HfZrO4 (space group Pc), Sr on Hf's site next to Ti on Hf's site, polar orthorhombic phase, Hf and Zr in alternate (001) planes, charge -1, spin 1/2, about C1 symmetry
functional: r²SCAN on HSE06 geometries
remark: this charge is never the stable one
integrated spin density summed over all Hf sites: -0.02 electrons
integrated spin density summed over all O sites: 1.00 electrons
integrated spin density summed over all Sr sites: 0.02 electrons
integrated spin density summed over all Ti sites: 0.00 electrons
integrated spin density summed over all Zr sites: -0.01 electrons

monoclinic HfO2, complex formed by In on the Hf site and Nb on the Hf site, +1 charge state, S = 1/2, symmetry close to C1
functional: PBEsol on HSE06 geometries
integrated spin density summed over all Hf sites: -0.04 electrons
integrated spin density summed over all In sites: 0.00 electrons
integrated spin density summed over all Nb sites: 0.00 electrons
integrated spin density summed over all O sites: 1.05 electrons

hafnon (HfSiO4), complex formed by a Si-on-Hf antisite and Y on the Hf site, -2 charge state, S = 1/2, symmetry close to C1
functional: r²SCAN on HSE06 geometries
integrated spin density summed over all Hf sites: 0.01 electrons
integrated spin density summed over all O sites: 0.34 electrons
integrated spin density summed over all Si sites: 0.65 electrons
integrated spin density summed over all Y sites: 0.00 electrons